{"compound": "reaction Al(N(CH3)2)(iPr-amd)* → Al(N(CH3)2)* + iPr-amd* on Al-terminated θ-CuAl2(001)", "system": "iPr-amd: N,N'-diisopropylacetamidinate", "method": "RPBE//rev-vdW-DF2", "remark": "this method puts whole depositions too far uphill", "reaction energy (each species adsorbed separately) [eV]": 0.24}
{"compound": "zinc-blende SiGe", "space_group": "F-43m", "system": "F_i-V_Si pair, alloy with ordered site occupancy, spin-only moment 1 μ_B at charge state 0, 2 μ_B at charge state -1", "method": "HISS", "remark": "the same atoms are lower as another defect; the spin is unsure; other motions may carry the capture; such barriers missed their lab check, and real ones can be far lower", "Marcus capture barrier (electron capture at charge 0) [eV]": 0.09}
{"compound": "amorphous phase of InGaZnO4 (270 K/ps quench)", "system": "O atom (neighbours Ga at 1.85 Å (which has 4 O), In at 2.11 Å (5 O), In at 2.21 Å (6 O); 2.43 Å from the defect) at interstitial H (charge 0; as H on metal; nearest metals Zn at 1.7 Å, In at 2.1 Å, Ga at 2.7 Å, Zn at 2.8 Å and Ga at 3.0 Å)", "method": "HSE06 on r²SCAN geometries", "remark": "a learned potential made the glass; the structure isn't a minimum in HSE06; this form is never the stable one in HSE06", "net s spin on the atom (in its PAW sphere) [electrons]": 0.004, "net p spin on the atom (in its PAW sphere) [electrons]": 0.159}
{"compound": "BaRu2P2", "space_group": "I4/mmm", "system": "r2SCAN structure", "method": "PBEsol", "mean Fermi velocity [×10⁵ m/s]": 5.16}
{"compound": "monoclinic zirconium oxide", "space_group": "P2_1/c", "system": "C_O center, charge +1, spin 1/2, on the O site with 3 Zr at a mean 2.09 Å, about C1 symmetry, nucleus: O with 4 Zr at 2.16 to 2.29 Å, 2.65 Å from the atom with the most spin", "method": "HSE06", "remark": "this charge is never the stable one", "principal ¹⁷O hyperfine value (smallest in size) [MHz]": -5.46, "principal ¹⁷O hyperfine value (middle in size) [MHz]": -5.63, "principal ¹⁷O hyperfine value (largest in size) [MHz]": -18.8, "core-polarization part of the isotropic ¹⁷O hyperfine coupling [MHz]": 3.25}
{"compound": "amorphous In-Ga-Zn-O (In:Ga:Zn = 1:1:2)", "system": "Ga atom (bonded to 4 O; 3.45 Å from the defect) at an O vacancy holding two H (charge +2; as one H on metal and a hydroxyl; the missing O was bonded to 2 In and 2 Zn; nearest metals Zn at 1.8 Å, In at 2.1 Å, In at 2.4 Å, Zn at 3.0 Å and Ga at 3.4 Å)", "method": "HSE06 on r²SCAN geometries", "remark": "such values missed their lab check; a learned potential made the glass", "quadrupole coupling C_Q of ⁷¹Ga [MHz]": 16.3}
{"compound": "bare Si(100) in the p(2×2) buckled-dimer reconstruction", "system": "surface Si atom (bonded to 3 Si, and to N of the adsorbate; 0.4 Å below the adsorbate-free surface's top heavy atom; one of 3 alike) beside reacted Sn(NMe2)4 (split into C6H18N3Sn (on Si) and C2H6N (on Si)), adsorption density 0.85 nm⁻²", "method": "r²SCAN+rVV10", "remark": "other products may be lower", "shortest bond length Si-Si [Å]": 2.36, "longest bond length Si-Si [Å]": 2.39, "bond length Si-N (to the adsorbate) [Å]": 1.85}
{"compound": "complexation equilibrium [Co(H2O)6]²⁺ + NO2⁻ ⇌ [Co(NO2)(H2O)4]⁺ + 2 H2O in water", "system": "ligand, in any protonation state: nitrite", "method": "PBE0-D3(BJ)/SMD//B3LYP-D4 with no outer waters", "remark": "the same calculation in ωB97M-V/SMD missed its lab check; the method's mean absolute error on like measurements is 8.8 log units", "log10 of the binding constant at 25 °C": 4.5}
{"compound": "the reaction CH2NH* → CHNH* + H* on Ru(10-15)", "method": "optB88-vdW//rev-vdW-DF2", "remark": "not checked against measurements", "reaction energy (each species adsorbed separately) [eV]": -0.27}
{"compound": "gas-phase dissociative ionization e⁻ + Ru(allyl)(CO)3 → Ru(CO)3⁺ + allyl + 2 e⁻", "method": "B2GP-PLYP-D3(BJ)//ωB97X-D3(BJ)", "remark": "not checked against measurements", "thermochemical threshold energy at 0 K [eV]": 10.46}
{"compound": "Ge-doped polar orthorhombic ZrO2 (Pca2₁) with Ge on 6.25% of cation sites", "system": "(111) film, -1% biaxial strain, one Zr30Ge2O64 SQS", "method": "LDA", "remark": "not checked against measurements", "lattice constant a [Å]": 5.214, "lattice constant b [Å]": 4.971, "lattice constant c [Å]": 4.996}
{"compound": "P at the Σ9 (114)[1-10] symmetric tilt grain boundary in fcc Ir", "system": "substituting for Ir 0.5 Å from the boundary plane, one solute atom per 1.25 nm²", "method": "r2SCAN", "remark": "this method missed its lab check", "segregation energy from a substitutional site in bulk Ir (negative if bound) [eV]": -1.20}